1. ordered Ge₀.₅Si₀.₅O₂ (Pmn2₁): PBEsol mean atomic volume 8.7 Å³ per atom